Calculated properties

When Nb on the Hf sublattice in amorphous HfO₂/amorphous SiO₂ between TiN(001) electrodes with 1.7 excess O per square nanometre (2.6 Å from the electrode's outer plane at interface 1 (with the amorphous HfO2), at a site bonded to 1 N + 6 O, 8.6×10¹³ per cm²) is calculated with PBEsol (remark: one site in one model; only its sign was checked against measurements), the shift of the electron barrier (positive if the effective work function rises) is -0.02 eV.